cubic perovskite CaHfO3 (Pm-3m, #221), at 3 GPa | GW (G0W0@LDA) | calculated minimum direct energy gap: 6.050 eV
α-Li3N, (0001) in-plane biaxial strain of +1% | GGA-PBE | ε_zz (z normal to the (0001) plane): -0.100 %